Computed values

rhombohedral Cs2SnBr3I3 [R3m, rhombohedral], (11-20)-plane biaxial strain: -2% by DFT-PBEsol → mean electron effective mass 0.19 electron masses
tetragonal BaSrZr2O6 (barium strontium zirconium oxide) [P4/mmm, tetragonal] by LAK → mean electron effective mass 0.54 electron masses
tetragonal InYAl2N4 (indium yttrium aluminum nitride) [P-42m, tetragonal] by DFT-r2SCAN → mean electron effective mass 0.24 electron masses
orthorhombic Ta2O5 (tantalum oxide) [Pmmn, orthorhombic], (100)-plane biaxial strain: -0.5% by DFT-PBE → mean electron effective mass 0.47 electron masses